Computed values

MnSi2B2O8 (space group P-31c) by PBEsol+DMFT at 600 K → magnetic ions' share of the states at the poorer edge of the gap by DMFT, taken as 0 if there is no gap or a wide band sets it 68 %
Cs2EuO2 (space group P-1) by r2SCAN → volume 38.6 Å³/atom